DFT results

## Bi diffusion along the coincidence interface of Cu(111) with N-terminated WC-type TaN(0001), matched at 4:3 surface cells, rotated by 30°, TaN strained by -0.6% and -0.6%
r2SCAN results
remark: this method missed its lab check; an idealized interface
total activation energy for diffusion along [-101]: 1.24 eV
total activation energy for diffusion along [1-21]: 1.24 eV
minimum activation energy over directions, referenced to bulk diffusion: -0.22 eV
segregation-corrected activation energy difference, Qgb + E_seg − Q_bulk (easiest direction): -0.32 eV

## amorphous In-Ga-Zn oxide (In:Ga:Zn = 2:1:3), O atom (neighbours In at 2.07 Å (which has 5 O), In at 2.12 Å (4 O), In at 2.16 Å (5 O); 2.63 Å from the defect) at interstitial H (charge -1; as H on metal; nearest metals Ga at 1.6 Å, In at 2.1 Å, In at 2.9 Å, Zn at 3.4 Å and Ga at 3.7 Å)
r2SCAN results
remark: not checked against measurements; a learned potential made the glass; usually not the lowest form at this charge; includes a lasting rearrangement of the glass; without the cell's charged background, about 0.2 eV higher per unit of positive charge; with the core hole its sign may differ
ΔEB(O 1s, initial state) with respect to the pristine-film O average: -0.63 eV
ΔEB(O 1s, initial state) with respect to the same site in the defect-free cell: -0.72 eV

## β-Si3N4, complex of a substitutional B impurity at the Si site and a missing N atom (B_Si–v_N), 3-coordinate N site, mean N–Si bond length 1.73 Å, spin-only moments 0 μB (charge 0) and 1 μB (charge -1)
DD-r²SCAN results
remark: one charge is never the lowest (negative U); such barriers missed their lab check, and real ones can be far lower
non-radiative electron-capture barrier by Marcus theory, starting from charge state 0: 0.13 eV

## amorphous form of Ga2O3, O atom (neighbours Ga at 1.89 Å (which has 4 O), Ga at 1.91 Å (4 O), Ga at 2.01 Å (5 O); 1.68 Å from the defect) at an O vacancy (charge +2; the missing O was bonded to 3 Ga; nearest metals Ga at 1.6 Å, Ga at 2.0 Å, Ga at 2.1 Å, Ga at 3.6 Å and Ga at 3.6 Å)
LAK with a full core hole on r²SCAN geometries results
remark: such values missed their lab check; a learned potential made the glass; includes a lasting rearrangement of the glass
O K-edge absorption onset shift relative to the same atom without the defect: 0.45 eV
O K-edge XANES centroid shift (same atom, with defect minus without): -0.45 eV

## fluorinated anatase TiO2(101), with 5.2 terminal F and 5.2 bridging F per nm², after adsorbing 0.9 HF per nm², in-plane supercell area: 1.16 nm2
r²SCAN+rVV10 results
shift of the vacuum level from the unmodified surface, relative to the potential deep in the slab: -0.05 eV

## Si(111) covered with hydrogen except at the reacting site, band of the umbrella of BH3 bonded to Si (one mode per cell) at the reacting site after the step B2H6(g) → BH3* + BH3(g) (at two neighbouring top atoms (bare Si and bare Si)), slab model with a cell area of 1.2 nm²
r²SCAN+rVV10 results
remark: the product may have lower forms
harmonic vibrational frequency: 942 1/cm
harmonic frequency of the deuterated isotopologue (D replacing H): 726 1/cm

## clean monoclinic HfO2(001) surface, surface Hf atom (bonded to 4 O, and to F of the adsorbate; 0.6 Å below the adsorbate-free surface's top heavy atom) beside reacted MoF6 (split into F4Mo (on Hf and O) and 2 × F (on Hf)), adsorbed at a surface density of 0.95 × 10¹⁴ per cm²
PBEsol ΔSCF on r²SCAN+rVV10 geometries results
remark: its lab check passed, but had no case like this; the surface is metastable, as it has a lower form; its calibration, in a metal, may not carry over; other products may be lower; less sure for a transition metal in a compound
Hf 4f7/2 core-level binding energy (CLBE, from the surface's pre-adsorption vacuum level, aligned to one measured peak): 21.87 eV

## CCF3 adsorbed on Ir(100)
RPBE//rev-vdW-DF2 results
remark: the same calculation in rev-vdW-DF2 missed its lab check
E_f [CH4(g)/HF(g)/H2(g) reference]: 3.76 eV

## SiH2Cl2 adsorbed on Si-terminated NbSi2(10-12) precovered with 6.5 Br per nm², 1.53 nm² cell
RPBE//rev-vdW-DF2 results
remark: the same calculation in rev-vdW-DF2 missed its lab check on clean surfaces; the surface itself rearranges; an adsorbed state may be short-lived
E_ads (negative if bound): 0.24 eV

## amorphous indium gallium zinc oxide with an atomic ratio of In:Ga:Zn = 1:2:1, Ga atom (bonded to 4 O and 1 H; to 4 O without the defect; 1.74 Å from the defect) at an O vacancy with one H 3.9 Å away (charge -1; as H on metal; the missing O was bonded to 2 Ga and 1 Zn; the metals nearest to the vacant site are Ga at 1.3 Å, Ga at 2.1 Å, In at 2.1 Å, Ga at 3.3 Å and Ga at 3.4 Å)
r2SCAN results
remark: such values missed their lab check; a learned potential made the glass; metals trap two of the electrons, and in HSE06 such forms are almost never as stable as charge +1
nuclear quadrupole coupling constant C_Q of ⁷¹Ga: -10.7 MHz
asymmetry parameter η of the electric field gradient tensor: 0.52

## the second intermediate in the aqueous cleavage of the Ti-O bond of Ti(OH)3-OTi(OH)3 (a cluster model of TiO2) by oxalic acid, 3 further explicit waters, etchant at 1 mol/L, a path on which the metal first binds the new group; at this point: with the bond whole and a new group other than water on the metal
ωB97M-V/SMD//B3LYP-D4 results
Ti-O Wiberg bond order (bond to the leaving group): 0.82
IAO partial charge of the central Ti: 1.48 e
net atomic charge of the leaving O from IAO population analysis: -0.67 e

## amorphous indium gallium zinc oxide with an atomic ratio of In:Ga:Zn = 2:1:1, Ga atom (bonded to 4 O at 1.83 to 1.92 Å), quenched, defect-free, sample ID 8
r²SCAN with semicore states results
remark: such values missed their lab check; a learned potential made the glass
nuclear quadrupole coupling constant C_Q of ⁷¹Ga: 18.1 MHz

## O vacancy with added N near the interface of SiO2 on the (001) surface of Si (model 2), 0.8 Å deep in Si, measured from interface 1
HISS results
remark: one site in one model; shallow levels aren't counted; includes a wider rearrangement of the stack; its depth differs with its charge
charge state of lowest formation energy with EF at the silicon valence band edge: 1 e
charge state of lowest formation energy at the Si conduction band minimum: 0.00 e

## freestanding (001)-oriented monoclinic Hf0.5Zr0.5O2 (P21/c) thin film with a thickness of 6 cation layers, Hf and Zr in alternate planes, 2×1 cell, bare, doped with 1 Ta for Hf and 1 N for O per 53 Å² cell, dopants in the middle layers
r²SCAN on r²SCAN+rVV10 geometries results
remark: not checked against measurements; its sign can depend on which middle layer the dopants took
dopant-induced change in the vacuum energy difference across the slab (surface with higher E_vac before doping minus the opposite surface): 0.21 eV

## an adlayer of CH on Al/Cu-terminated η2-CuAl(001) (axes b < c < a), 1.23 nm² cell
rev-vdW-DF2 results
remark: not checked against measurements; the surface itself rearranges
E_f per adsorbate at 5.7 nm⁻² (average, referenced to CH4(g) and H2(g)): 1.50 eV
E_f per adsorbate at 8.1 nm⁻² (average, referenced to CH4(g) and H2(g)): 1.61 eV
E_f per adsorbate at 9.7 nm⁻² (average, referenced to CH4(g) and H2(g)): 1.71 eV
E_f per adsorbate at 11.4 nm⁻² (average, referenced to CH4(g) and H2(g)): 2.03 eV

## Co65Mo35 with an amorphous structure, melt-quenched, FM initial guess, clamped nuclei, spin channels combined in parallel
r²SCAN + Kubo-Greenwood on PBEsol geometries results
remark: the same calculation in PBEsol missed its lab check on glasses; spin mixing could raise it; this functional tends to overestimate metals' moments; a learned potential made the glass
residual electrical resistivity ρ_res: 129 μΩ-cm